PBEsol predicts that a 3-atom In cluster on bare α-Al2O3(0001) (unreacted with the surface) (remark: the same calculation in r2SCAN+rVV10 missed its lab check; the heaped form may be barely stable, or a saddle; the flat form isn't level) has an energy of the heaped or upright form less the flat-lying form of 0.80 eV.

RPBE predicts that Pd4 cluster adsorbed on the bare theta-TaN(0001) surface with Ta termination (unreacted adsorbed state) (remark: the same calculation in r2SCAN+rVV10 missed its lab check; a larger cell may hold a lower, longer shape) has an energy of the heaped or upright form less the flat-lying form of 2.50 eV.

PBEsol predicts that adsorbed Ir cluster of size n = 3 on Mo(110) (unreacted adsorbed state) (remark: the same calculation in r2SCAN+rVV10 missed its lab check) has an energy of the heaped or upright form less the flat-lying form of 3.29 eV.

RPBE gives a cluster of 4 Co atoms on the clean Ti termination of TiN(111) (unreacted adsorbed state) (remark: the same calculation in r2SCAN+rVV10 missed its lab check; the slab's magnetism may be an artefact; its magnetic state differs between methods) an energy of the heaped or upright form less the flat-lying form of 1.45 eV.

rev-vdW-DF2 predicts that a 4-atom W cluster on CH3-terminated Si(111), with one CH3 per top-layer Si atom (unreacted adsorbed state) (remark: the same calculation in r2SCAN+rVV10 missed its lab check; rests on an intact structure that is metastable against reacting with the surface) has an energy of the heaped or upright form less the flat-lying form of -0.34 eV.

HSE06+D3(BJ)//r²SCAN+rVV10 gives Cu_4/ML-MoS2 (ML = monolayer) (unreacted adsorbed state) (remark: the same calculation in r2SCAN+rVV10 missed its lab check) an energy of the heaped or upright form less the flat-lying form of 0.09 eV.

HSE06+D3(BJ)//r²SCAN+rVV10 predicts that a 6-atom copper cluster supported on bare β-Si3N4(0001) (unreacted adsorbed state) (remark: the same calculation in r2SCAN+rVV10 missed its lab check; the surface is metastable, as it has a lower form) has an energy of the heaped or upright form less the flat-lying form of 0.28 eV.

PBEsol predicts that adsorbed Ti cluster of size n = 4 on Ru(0001) (unreacted adsorbed state) (remark: the same calculation in r2SCAN+rVV10 missed its lab check) has an energy of the heaped or upright form less the flat-lying form of 3.74 eV.